BaRhCu2 [R3m, No. 160] | DFT-r2SCAN | volume: 21.8 Å³/atom
CdRh2O4 [Fd-3m, No. 227], V_Rh^× center, 28-atom cell | DFT-r2SCAN | mean outward shift of the defect site's first shell of neighbours: 0.238 Å | largest shift of a host atom: 0.324 Å
Cd5InHg2Zn4S12 [P3m1], far pair | vdW-DF-cx (remark: doubtful: it includes the strain energy of another functional's geometry) | interaction energy of the pair (negative for attraction): 0.042 eV
BaAu3Si [P21/m, No. 11], Sn_Si center, 1 in 6 | DFT-PBEsol | density of states within about 0.4 eV of the Fermi level: 0.370 states/eV per atom
Mo2ZnO4 [P-1, No. 2], V_Mo^× center (site 2 of 2), 42-atom cell, from the pure elements | DFT-r2SCAN | defect formation energy: 0.80 eV
hexagonal lithium peroxide, W_Li center (site 2 of 2), 1 in 16 | DFT-r2SCAN | net spin moment of the cell: 1 μB | largest spin moment on one atom: 0.250 μB
Ca2Ni4InSb3 [P-4m2, No. 115], Sb_Ni^× center (site 2 of 3), 30-atom cell, from the pure elements | DFT-r2SCAN | defect formation energy: 1.95 eV
Mg2TeCl2 [R-3m, No. 166] | SCAN+rVV10 | calculated widest gap near the Fermi level: 1.698 eV | calculated gap between filled and empty levels: 1.698 eV